Computed values

- hydrogen atom transfer from adsorbed 1,3-cyclohexadiene to the Mo(321) surface to leave the adsorbed CH₂CHCHCHCHCH ring, chd: 1,3-cyclohexadiene: harmonic transition-state theory on rev-vdW-DF2 (remark: this method missed its lab check on barriers) 200 °C forward rate constant, log10(k/s⁻¹) 8.8, 300 °C forward rate constant, log10(k/s⁻¹) 9.4, 400 °C forward rate constant, log10(k/s⁻¹) 9.9, log10 of the reverse rate coefficient in s⁻¹ per surface site at 300 °C, for unit coverages of the reacting species 4.1, log10 of the reactive sticking probability at 300 °C 0.0
- reaction of adsorbed RuF₅ with adsorbed SiH₃ to form adsorbed RuF₄ and SiH₃F on Ru(0001): harmonic transition-state theory on rev-vdW-DF2 (remark: this method missed its lab check on barriers; a lower path, on which other bonds change too, may exist; a reactant or product has no intact minimum; further bonds break past the saddle) common logarithm of the rate constant of the forward reaction in s⁻¹ per site, at 200 °C and unit coverages 3.0, common logarithm of the rate constant of the forward reaction in s⁻¹ per site, at 300 °C and unit coverages 4.6, common logarithm of the rate constant of the forward reaction in s⁻¹ per site, at 400 °C and unit coverages 5.8